Task: estimate the PBE result for rhombohedral Al4C3 (ε_biax = -3% in the (0001) plane).
Answer: minimum optical phonon frequency ω_min at the Γ point (imaginary modes negative) 164.6 1/cm

Q: What does PBEsol give for B20 NiSi?
A: The minimum optical phonon frequency ω_min at the Γ point (imaginary modes negative) is 117.0 1/cm.